Calculated properties

With PET-MAD-S 1.6+D3(BJ) (machine-learned potential), we obtain for RbHg2InSe4 in #23 a lowest optical phonon at the zone centre (negative if imaginary) of 23.19 cm⁻¹. Calculations on Nb2BC in #38 (on the lattice of V2BC) with MACE-MPA-0 (machine-learned potential) yield a lowest optical phonon at the zone centre (negative if imaginary) of 278.4 cm⁻¹. With GGA-PBEsol, we obtain for Mn in R-3m (at 10 GPa) a lowest optical phonon at the zone centre (negative if imaginary) of 139.1 cm⁻¹. Calculations on D022 vanadium trialuminide (+6.75% shear strain between [100] and [001]) with HSE yield a lowest optical phonon at the zone centre (negative if imaginary) of 219.4 cm⁻¹. With r²SCAN, we obtain for PtNi2Pb in #119 (on the lattice of PtNi2Ga) a lowest optical phonon at the zone centre (negative if imaginary) of 182.8 cm⁻¹. With r²SCAN, we obtain for NH4At in #44 a lowest optical phonon at the zone centre (negative if imaginary) of -111.4 cm⁻¹, a mean electronic relative permittivity of 3.085 and a long-wavelength refractive index (mean over directions) of 1.756. With GGA-PBEsol, we obtain for scheelite strontium tungstate in #88 (-1.5% uniaxial strain along [110]) a lowest optical phonon at the zone centre (negative if imaginary) of 66.78 cm⁻¹, a mean electronic relative permittivity of 3.639 and a long-wavelength refractive index (mean over directions) of 1.908. In experiments on unstrained SrWO4 (I41/a), the refractive index is 1.8618 (at 589 nm, in the basal plane). With r²SCAN, we obtain for WFeIrRh in #119 a lowest optical phonon at the zone centre (negative if imaginary) of 143.3 cm⁻¹. With GGA-PBEsol, we obtain for Mn5As in #65 (on the lattice of Co5As) (remark: doubtful) a lowest optical phonon at the zone centre (negative if imaginary) of 151.8 cm⁻¹. Calculations on Al4PAs3 in #160 (at 2 GPa) with r²SCAN yield a lowest optical phonon at the zone centre (negative if imaginary) of 64.22 cm⁻¹, a mean lattice thermal conductivity at 300 K of 64.26 W/(m K), a lattice thermal conductivity across the c axis at 300 K of 71.89 W/(m K) and a mean lattice thermal conductivity at 300 K with a single isotope of each element of 64.26 W/(m K). With GGA-PBEsol, we obtain for SiGe in P3m1 a lowest optical phonon at the zone centre (negative if imaginary) of 61.02 cm⁻¹. With GGA-PBEsol, we obtain for Zr2TaNbO8F2 in #3 (+2.25% biaxial strain in the (001) plane, other dimensions held) a lowest optical phonon at the zone centre (negative if imaginary) of 97.19 cm⁻¹. With rVV10, we obtain for HfW2S6 in #162 a lowest optical phonon at the zone centre (negative if imaginary) of -87.89 cm⁻¹. With r2SCAN+D3(BJ), we obtain for famatinite-type InGa3N4 a lowest optical phonon at the zone centre (negative if imaginary) of 164.2 cm⁻¹, a mean electronic relative permittivity of 6.056 and a long-wavelength refractive index (mean over directions) of 2.461. Calculations on CsIF6 (cesium hexafluoroiodate(V)) in #166 with SevenNet-l3i5 (machine-learned potential) yield a lowest optical phonon at the zone centre (negative if imaginary) of -97.51 cm⁻¹. With r²SCAN, we obtain for nine-layer rhombohedral barium ruthenate (+5.4% shear strain between [1-100] and [11-20]) a lowest optical phonon at the zone centre (negative if imaginary) of 69.35 cm⁻¹. With GGA-PBEsol, we obtain for MgCd2ZnSe4 in #160 a lowest optical phonon at the zone centre (negative if imaginary) of 28.57 cm⁻¹. With HSE, we obtain for CsKO2Cl in #8 (on the lattice of CsRbO2Cl) a lowest optical phonon at the zone centre (negative if imaginary) of 54.96 cm⁻¹. Calculations on IrRhSn4 in #123 with GGA-PBEsol yield a lowest optical phonon at the zone centre (negative if imaginary) of 83.65 cm⁻¹, a resistivity from phonons at 300 K (in the basal plane) of 15.91 μΩ cm, a resistivity from phonons at 300 K (along c) of 17.73 μΩ cm, an electron-phonon coupling constant λ of 0.449 and an electrons' mean free path at 300 K of 8.665 nm. Calculations on LaSr4 in #166 with GGA-PBEsol yield a lowest optical phonon at the zone centre (negative if imaginary) of 61.50 cm⁻¹. Calculations on Ca2AuP in #225 with GGA-PBEsol yield a lowest optical phonon at the zone centre (negative if imaginary) of 81.81 cm⁻¹. With r²SCAN, we obtain for KYPo2 in #194 a lowest optical phonon at the zone centre (negative if imaginary) of 22.89 cm⁻¹, a mean electronic relative permittivity of 6.758, a long-wavelength refractive index (mean over directions) of 2.600 and a birefringence (extraordinary less ordinary index) of -0.422. Calculations on Zn3Ir in #139 with r²SCAN yield a lowest optical phonon at the zone centre (negative if imaginary) of 96.74 cm⁻¹. Calculations on CdTe (cadmium telluride) in #59 with GGA-PBEsol yield a lowest optical phonon at the zone centre (negative if imaginary) of 22.41 cm⁻¹, a mean lattice thermal conductivity at 300 K of 1.195 W/(m K) and a mean lattice thermal conductivity at 300 K with a single isotope of each element of 1.202 W/(m K). In the lab, CdTe (F-43m) shows a thermal conductivity of 6.2 W/(m K).